Calculated properties

In3AlAs4 (space group P-43m), Mo on Al's site, an ordered alloy, in the growth that favours it most, with chemical potentials relative to the elements of -0.35 eV for Mo and -0.92 eV for Al by r2SCAN+rVV10 with HSE06 band edges (remark: not checked against measurements) → formation energy with Fermi level at valence band top (charge +3) 2.11 eV, formation energy with Fermi level at valence band top (charge +1) 1.42 eV, formation energy with Fermi level in mid gap 1.94 eV
beta-Si₃N₄, C(N)-B(Si) associate, most stable configuration of each charge state by DFT-HSE06 (remark: the supercell may bias an open shell's anisotropy; not checked against measurements) → slope of the formation energy with tensile biaxial strain in the (001) plane (charge +1, Fermi level at the valence band top) -205 meV/%, slope of the formation energy with tensile strain under uniaxial stress along [100] (charge +1, Fermi level at the valence band top, minimum over orientations) -82 meV/%, slope of the formation energy with tensile strain under uniaxial stress along [100] (charge +1, Fermi level at the valence band top, maximum over orientations) -21 meV/%
4-atom silver nucleus on clean θ-TaN(0001) (Ta-terminated), most stable configuration found, no reaction with the surface by RPBE (remark: the same calculation in r2SCAN+rVV10 missed its lab check) → binding energy per atom against isolated adatoms (positive if bound) -0.05 eV, energy to detach one atom as an isolated adatom -0.08 eV, energy per atom relative to the bulk metal -0.52 eV, binding energy per atom against free atoms (positive if bound) 2.54 eV, energy to split into adsorbed clusters of 2 and 2 atoms -0.07 eV
amorphous oxide with a metal composition of In:Ga:Zn = 5:1:6, O atom (bonded to 1 In, 1 Ga and 1 Zn; 3.42 Å from the defect) at interstitial H (charge +1; as a hydroxyl; nearest metals Zn at 2.3 Å, In at 2.4 Å, In at 2.5 Å, Zn at 2.6 Å and In at 3.0 Å) by LAK on r2SCAN geometries (remark: such values missed their lab check; a learned potential made the glass) → quadrupole coupling C_Q of ¹⁷O 4.54 MHz
a-W₆₀N₁₅O₂₅, melt-quenched, static structure by PBEsol + Kubo-Greenwood (remark: the same calculation in r2SCAN missed its lab check on glasses; its elements have begun to separate, so it may depend on the cell's size; a learned potential made the glass) → residual resistivity 259 μΩ cm
CdS (space group P63mc), slip by 1/3[1-100] on (0001), in the glide set by DFT-r2SCAN (remark: not checked against measurements) → unstable stacking fault energy (relaxed only along the normal) 626 mJ/m², fraction of the slip at the energy's maximum (relaxed only along the normal) 0.5, greatest restoring stress (relaxed only along the normal) 8.63 GPa, fault energy after the whole slip (relaxed only along the normal) 15.2 mJ/m²
Se + Rb system (two neutral atoms in free space), lowest state identified, negative values mean the rubidium end is negative by scalar-relativistic r2SCAN → dipole moment (2.2 Å apart) 6.88 D, dipole moment (2.4 Å apart) 7.89 D
rutile SnO₂ (space group P4₂/mnm), N(O) defect, neutral charge state, 1 unpaired electron, defect concentration 1 × 10²⁰ cm⁻³ by r2SCAN + T-matrix and Boltzmann transport (remark: this method missed its lab check; leaves out scattering by the defect's spin or reorientation) → mean phonon-defect scattering rate from the force-constant change alone (1.5 THz) 0.12 ns⁻¹, mean phonon-defect scattering rate from the force-constant change alone (2 THz) 0.46 ns⁻¹, mean phonon-defect scattering rate from the force-constant change alone (3 THz) 4.1 ns⁻¹, mean phonon-defect scattering rate from the force-constant change alone (4 THz) 6.8 ns⁻¹, mean phonon-defect scattering rate from the force-constant change alone (6 THz) 5.9 ns⁻¹, mean phonon-defect scattering rate from the force-constant change alone (8 THz) 23 ns⁻¹